When Mg₂ZrRh₄Ga (space group P4/mmm) is calculated with r²SCAN, the principal component of the electric field gradient at the zirconium site is 0.95 ×10²¹ V/m², the (Vxx − Vyy)/Vzz at the Zr site is 0.00, the Zr NQCC (absolute value) is 4.05 MHz, the frequency of the uppermost Zr NQR line is 1.22 MHz, the principal component of the electric field gradient at the rhodium site is -3.50 ×10²¹ V/m² and the (Vxx − Vyy)/Vzz at the Rh site is 0.71.